Formula, Symmetry, Case, Method, Remark, Result, expt.
simple cubic germanium, -, "neutral vacancy, 32-atom cell", LDA, -, DOS within ~0.4 eV of EF 0.431 states/eV per atom, -
copper indium telluride (CuInTe₂), No. 12, "(010) slab, 8.3 Å film", PBE, -, mean nearest-neighbour (NN) spacing 2.725 angstrom; height difference between the highest and lowest nuclei in the film 6.372 angstrom; shortest interatomic contact 2.632 angstrom, -
(101̄0) cinnabar mercury telluride surface, -, 9.6 Å film, WC, doubtful: it includes the strain energy of another functional's geometry, surface formation energy 0.49 J/m2, -
NaO₃Br, No. 198, -, HSE06@PBE, -, calculated minimum direct band gap 6.295 eV, -
Sn₂GeSeTe₂, No. 156, "In-for-Sn substitution (6-fold site), 25% In", AM05, -, calculated electronic gap between occupied and empty levels 0.000 eV, -
Ti2Cl3Br3, -, "Ru substituting for Ti in a sheet, 1 in 8", PBE, -, lattice parameter a 6.253 angstrom; out-of-plane distance between the outermost atoms 3.221 angstrom; average distance from the dopant site to its 6 nearest neighbors 2.469 angstrom; relative change in area per atom -2.229 %, -
Cd₄SSeTe₂, No. 160, "neutral Se vacancy, 32-atom cell, from the pure elements", PBEsol, -, formation energy 2.73 eV, -
(001) MoCrSiGe surface, No. 4, 4.8 Å film, PBE, -, spin polarisation near the Fermi level 35.86 %; maximum site-projected spin moment 1.637 μ_B, -
(101̄0) Ir₂AlSi₂ surface, No. 164, 10.7 Å film, PBE, -, DOS within ~0.2 eV of EF 0.376 states/eV per atom, -
NaZrAl₄, No. 6, "Hg-for-Al substitution (site 1 of 4), 1 in 16", LDA, doubtful: it includes the strain energy of another functional's geometry, substitutional energy -0.09 eV, -
W2MoGe2Si4, Imm2, "(010) surface, 9.8 Å film", r2SCAN, doubtful: it includes the strain energy of another functional's geometry, surface formation energy 2.38 J/m2, -
(110) Ta₂Nb₄C₃ surface, No. 12, 11.9 Å film, LDA, -, DOS within ~0.2 eV of EF 0.555 states/eV per atom, -
InAlPAs, No. 160, "neutral interstitial P, under -1.5% of biaxial strain in the (0001) plane (on the ordered crystal's own axes), 28-atom cell, from the pure elements", PET-OMat-S (machine-learned potential), -, formation energy 2.24 eV, -
FePtNi₂, No. 47, -, PBE, without LO-TO splitting, ω_max(Γ) 236 cm^-1, -
(100) Ge₃Si₂C surface, No. 44, 7.3 Å film, PET-MAD-S 1.6 (machine-learned potential), -, surface formation energy 1.25 J/m2, -
zincblende gallium antimonide, No. 216, "Se-for-Sb substitution, 1 in 16", PBEsol, -, lattice parameter a 6.112 angstrom; average distance from the dopant site to its 4 nearest neighbors 2.606 angstrom; relative change in mean atomic volume -0.047 %, -
RuPd₂NiGe₂, No. 115, "neutral Ni vacancy, 24-atom cell, from the pure elements", PBE, doubtful: it includes the strain energy of another functional's geometry, formation energy -0.43 eV, -
(0001) InGaO₃ surface, No. 148, 9.4 Å film, HSE06@PBE, -, electron affinity χ 4.18 eV, -
Rh, -, "(11-20) film, about 8 Å thick, with Pd for the outermost Rh", RPBE+SOC, -, DOS within ~0.2 eV of EF 1.935 states/eV per atom, -
alpha-vanadium pentoxide, No. 59, -, PBEsol, -, E_form -2.34 eV/atom, formation enthalpy -370.6 kcal/mol (298.15 K)
(112̄0) TaNbP₂ surface, No. 187, 10.0 Å film, PBE, -, mean nearest-neighbour (NN) spacing 2.502 angstrom; height difference between the highest and lowest nuclei in the film 8.393 angstrom; shortest interatomic contact 2.461 angstrom, -
(010) Ta₂NbP₃ surface, No. 38, 4.9 Å film, r2SCAN, doubtful: the cell's symmetry or starting geometry may have kept it from a lower structure, work function 4.30 eV, -
GaAl5As6, C2/m, "neutral As interstitial, 36-atom cell", PBE, -, DOS within ~0.4 eV of EF 0.224 states/eV per atom, -
AlInGa6Sb8, F-43m, -, PET-OMAD-S+D3(BJ) (machine-learned potential), -, E_form -0.04 eV/atom, -